Calculated properties

YTiAu6 [Pmm2], neutral missing Au atom (v_{Au}) (site 2 of 4), calculated in a cell of 32 atoms; DFT (r2SCAN); mean density of states in a window of roughly ±0.4 eV centred on EF 0.500 states/eV per atom
Hf4VS8Se2 [Cm], ultrathin sheet, 2-layer slab; rVV10; net spin moment 0.1 μB/atom
Sc3Ga3Al2N8 [P-4], neutral missing N atom (v_{N}) (next to 1 Al, 2 Ga and 1 Sc), 32-atom simulation cell, with respect to the elemental phases; SevenNet-0 (machine-learned potential); ΔEf 3.8 eV
Ga2SiSe [I-42d]; PET-OMat-S (machine-learned potential); modulus of rigidity (Hill average) 34.60 GPa; polycrystalline Young's modulus (Hill) 85.85 GPa; elastic constant C11 87.01 GPa; elastic constant C12 40.68 GPa; elastic constant C13 38.01 GPa; elastic constant C33 89.16 GPa
ScGeBiTe4, ultrathin sheet; DFT (r2SCAN); cell length a 4.268 Å; thickness between the outermost atoms 10.67 Å
Tl3Sb2AsTe6 [C2/m]; hybrid DFT (HSE06); hole eff. mass (directional harmonic avg.) 0.224 m0; TlAsTe2–TlSbTe2 mixing energy (R-3m endmembers as reference) 4.395 meV per atom
La6AlBi [P4/mmm], In at the Al position (In_{Al}), substituted fraction x = 1/4; optB86b-vdW; mean density of states in a window of roughly ±0.4 eV centred on EF 1.268 states/eV per atom
Pu2Ir [P31m], Al substituting for Ir (site 2 of 2), 1 in 9; DFT (PBEsol); cell length a 7.412 Å; lattice parameter c 4.229 Å; doped-site bond distance d_avg, averaged over the 9 nearest neighbours 2.992 Å; atomic volume change ΔΩ/Ω0 0.869 %
TaTiV3W [R3m]; DFT (r2SCAN); mean density of states in a window of roughly ±0.4 eV centred on EF 1.294 states/eV per atom; Ta2V3W–Ti2V3W mixing energy (R-3m endmembers as reference) 2.442 meV per atom
MgYSc4 [P4/mmm], Hf at the Y position (Hf_{Y}), substituted fraction x = 1/4; r2SCAN+SOC; mean density of states in a window of roughly ±0.4 eV centred on EF 1.461 states/eV per atom
CsCu3O2 [P-3m1], Mn at the Cu position (Mn_{Cu}), substituted fraction x = 1/18; DFT (r2SCAN); total magnetization of the cell 4 Bohr magnetons; maximum spin magnetic moment on a single atom 3.475 Bohr magnetons
MnFe4Al3 [P4/mmm], (110) facet, t_film = 4.0 Å; DFT (PBEsol); ⟨dNN⟩ 2.445 Å; slab thickness d between the centres of the outermost atoms 3.259 Å; shortest interatomic distance 2.330 Å